compound  symmetry  case  method  result
NNbTa  P3m1, No. 156  -  SevenNet-l3i5 (machine-learned potential)  G_Hill 87.22 GPa; VRH Young's modulus 234.7 GPa; elastic tensor component C11 374.9 GPa; elastic tensor component C12 175.5 GPa; elastic tensor component C13 197.7 GPa; elastic tensor component C33 390.2 GPa
zinc blende AlP  -  applied [110]–[001] shear of +2.4%  DFT (PBEsol)  G_Hill 46.03 GPa; VRH Young's modulus 117.3 GPa; energy relative to the unstrained structure 2.211 meV/atom; shear stress component 1.444 GPa; Poisson's ratio (Hill) 0.274